| Crystal | Space group | System | Method | Remark | Result |
|---|---|---|---|---|---|
| monoclinic HfO2 | P21/c, No. 14 | nitrogen on the oxygen site, O site surrounded by 3 Hf atoms averaging 2.08 Å away, m_tot(q = +5) = 0 μB, m_tot(q = +4) = 1 μB | DFT-HSE06 | it has rearranged away from the named sites; an unsure charge correction; such values missed their lab check | emission linewidth at 0 K for electron capture by the +5 charge state 0.59 eV |
| wurtzite GaN | P63mc | Cr on Ga's site, net spin 3 μB at charge 0 and 4 μB at charge -1 | HISS | such values missed their lab check | full width at half maximum of the emission band at 0 K for hole capture at charge -1 0.53 eV |
| 4H-SiC | - | defect pair of magnesium on the silicon site and a carbon monovacancy, hexagonal C site plus cubic (k) Si site, M(q = 0) = 0 μ_B, M(q = -1) = 1 μ_B | HISS | such values missed their lab check | emission linewidth at 0 K for electron capture by the 0 charge state 0.37 eV; full width at half maximum of the emission band at 0 K for hole capture at charge -1 0.41 eV |
| β-Si3N4 | - | interstitial iridium, spin-polarized, total moment 1 μB at charge state 0 and 0 μB at charge state -1 | DFT-r2SCAN | such values missed their lab check | emission linewidth at 0 K for electron capture by the 0 charge state 0.46 eV |